Simulation summary

compound & space group & theory & result \\
\hline
TlPb2SbO6 & C2/c & r²SCAN & formation enthalpy -1.24 eV per atom \\
Ag6AuIn & No. 187 & r²SCAN & density of states at the Fermi energy 0.23 per eV per atom \\
Ni2FeTaO6 & No. 146 & r²SCAN+U & electron density-of-states effective mass 46 m_0; electron effective density of states (Nc) at room temperature 7.7e+21 per cm³; separation between the lowest conduction band and the next one of the same spin 0.00 eV; hole mass 5.8 m_0; hole density-of-states effective mass 11 m_0; hole effective density of states (Nv) at room temperature 8.7e+20 per cm³ \\
Ni3Rh & No. 12 & r²SCAN & unscreened free-carrier plasma energy ħω_p 6.12 eV; smallest eigenvalue of the unscreened plasma frequency tensor 5.46 eV; plasmonic figure of merit −ε′/ε″ at 633 nm 0.55; solar-weighted absorptance of an optically thick sample 26 %; light transmittance τv of a 10 nm layer 15 %; width of the hyperbolic region 0.00 eV \\